DFT results

Na₂PO₃ (space group C2/m, No. 12) by HSE06 → theoretical minimum direct band gap 6.64 eV